Calculated properties

1. dissociation of adsorbed HF into F* and H* on Ir(211) at a F precoverage of 14.6 nm⁻², 1.09 nm² cell: RPBE//rev-vdW-DF2 (remark: the layer rearranges into a higher form than its reference, and a lower one may exist; the layer has a lower arrangement that the search missed; only an estimate, as no saddle converged) reverse activation barrier from the separately adsorbed products 0.44 eV